Task: estimate the PBEsol ΔSCF on r²SCAN+rVV10 geometries result for a surface Al atom (bonded to 6 O; 1.7 Å below the surface's top heavy atom; one of 10 alike) of clean α-Al2O3(1-102) slab.
Answer: Al 2p3/2 BE shift from the substrate signal 0.20 eV